Compound & Symmetry & Method & Remark & Formation energy per atom [eV per atom] \\
\hline
TiV2Mo & Fm-3m & RPA@r2SCAN & - & 0.0 \\
tetragonal Al₂GaInSb₄ & P4̄m2 & LDA & doubtful: it includes the strain energy of another functional's geometry & -0.1 \\